Simulation summary

Si(100)-(2×1), with one H on each dimer atom, reaction Si-H* + SiH3(NSi2H6) → Si-SiH3* + disilazane (ligand exchange on a hydrogen-ended surface), 1.18 nm² cell; RPBE//r2SCAN+rVV10 (remark: not checked against measurements); E_ads before reaction (negative = bound): 0.35 eV; reaction energy after byproduct desorption, relative to the separated reactants: 0.20 eV; ΔE (separated reactants → adsorbed products, before desorption): 0.46 eV; desorption energy of the gas-phase product: -0.26 eV
α-cristobalite SiO2(101) with 4.9 single silanols per nm², etch step (*CH2)(*O)2SiF + HF(g) → (*CH2)(*O)SiF2 + *OH (HF breaking the Si-O back bond; CH2 in place of one of the site's O neighbours), 1.63 nm² cell; rev-vdW-DF2//r2SCAN+rVV10 (remark: not checked against measurements); E_ads of the reactant (negative if bound): -0.66 eV; ΔE (separated reactants → product): 0.19 eV; reaction energy from separated reactants to product at the most favorable site found: -0.33 eV
hydrogen-covered silicon (001) 2×1 surface, reaction SiHCl(g) + H* → SiH2Cl* (insertion in a surface bond) at a surface Ge atom next to Si, 2.36 nm² simulation cell; rev-vdW-DF2//r2SCAN+rVV10 (remark: not checked against measurements); reactant adsorption energy (negative if bound): -0.88 eV; reaction energy ΔE, separated reactants → product: -2.40 eV